DFT results

At the r2SCAN+U+rVV10 level, Ni2Fe10O21Se2 [P321] shows an average volume per atom of 10.9 Å3/atom.

According to r2SCAN+rVV10, Zr2PON [P-3m1] has an average volume per atom of 14.5 Å3/atom.

At the r2SCAN+rVV10 level, Nb4P3N [Imm2] shows an average volume per atom of 14.6 Å3/atom.

According to r2SCAN, MgMoO [Ima2] has an average volume per atom of 13.6 Å3/atom.